[HSE06] MgCd2O3 (P-3m1): calculated band gap = 2.09 eV
[r²SCAN] Ti6Ge5 (Ibam, orthorhombic), (010) surface plane (remark: on (010), with the saddle 0.27 eV below the gas): barrier to splitting gaseous H2 in r2SCAN = 0 eV
[r²SCAN] NdAsTe (Pnma, orthorhombic), (111) surface plane: surface energy = 0.71 J/m2
[HSE06, as a correction to r²SCAN+rVV10] Zn3SeS2 (Cc, monoclinic), (010) surface plane: ionisation energy by HSE06 at the most stable face = 6.55 eV, electron affinity by HSE06 = 3.51 eV
[r²SCAN] stannite Cu2HgSnSe4 (I-42m, tetragonal), (110) surface plane: surface energy = 0.39 J/m2
[r²SCAN+rVV10] KRh4As12 (Im-3, cubic), (100) surface plane: work function = 4.66 eV
[HSE06, as a correction to r²SCAN+rVV10] Tl2Te3 (Cc, monoclinic), (010) surface plane (remark: a learned potential puts a cut that couldn't be used 0.07 J/m² lower): ionisation energy by HSE06 = 4.64 eV, electron affinity by HSE06 at the most stable face = 3.91 eV
[r²SCAN] Pd3Cu2 (P4/mmm, tetragonal), (105) surface plane: work function = 5.06 eV
[r²SCAN] Zr8O3N2 (C2/m, monoclinic): net moment = 0.00 μB/atom
[r²SCAN+rVV10] Sc3MoN4 (I-43m, cubic): bulk modulus = 242 GPa
[r²SCAN+rVV10] InBi (P4/nmm, tetragonal), (102) surface plane: work function = 4.23 eV
[the study of adsorption in HSE06 (starting from r²SCAN's structures)] Mg2ZnTe3 (Cc), (010) surface: adsorption energy of CO by HSE06 = -0.39 eV